First-principles data

Within r2SCAN, CuP2TeO8 (space group P2_1/m) is found to have a mass density of 4.17 g/cm^3.

Within r2SCAN, Ti2IrAu2 (space group Cmmm) (remark: elastically unstable) is found to have a mass density of 13.6 g/cm^3.

Within r2SCAN, Ag2TeF6 (space group P4_2/mnm) is found to have a mass density of 4.92 g/cm^3.

double perovskite NaLaMgWO6 (space group C2/m) was studied in r2SCAN, where its mass density equals 6.44 g/cm^3.

Within r2SCAN, Hf4N3 (space group R3m) is found to have a mass density of 13.5 g/cm^3.

GaNbVO6 (space group P4_2nm) was studied in r²SCAN+U, where its mass density equals 5.45 g/cm^3.

Within r2SCAN, PdAgAu4 (space group C2/m) (remark: elastically unstable) is found to have a mass density of 16.2 g/cm^3.

LaBi2 (space group Cmcm) was studied in r²SCAN+rVV10, where its mass density equals 9.68 g/cm^3.

Ta2MoSe2S4 (space group P3m1) was studied in r²SCAN+rVV10, where its mass density equals 6.68 g/cm^3.

Within r2SCAN, Y2Co5Si4 (space group Fmmm) is found to have a mass density of 6.17 g/cm^3.

Within r2SCAN, U2RhSi3 (space group P6/mmm) is found to have a mass density of 9.47 g/cm^3.

CaZn2Ge2 (space group I4/mmm) was studied in r2SCAN, where its mass density equals 5.47 g/cm^3.

Fe2Ga (space group P63/mmc) was studied in r2SCAN, where its mass density equals 7.97 g/cm^3.

Within r2SCAN, Heusler Pd2MnSb (space group Fm-3m) is found to have a mass density of 9.69 g/cm^3.

Y2MgIr4Sn3 (space group P-4m2) was studied in r2SCAN, where its mass density equals 10.7 g/cm^3.

AuIn5Se8 (space group C2) was studied in r²SCAN+rVV10, where its mass density equals 5.92 g/cm^3.